Calculated properties

At the ωB97X-D3(BJ) level, gaseous PdCl2(PMe3)⁻ (doublet, anion of: dichloro(trimethylphosphine)palladium) shows a shortest Pd-Cl distance (center to ligand) of 2.396 Å, a longest Pd-Cl distance (center to ligand) of 2.418 Å, a Pd-P distance of 2.252 Å, a Cl-Pd-Cl angle of 161 degrees, a smallest Cl-Pd-P angle of 94 degrees and a largest Cl-Pd-P angle of 105 degrees.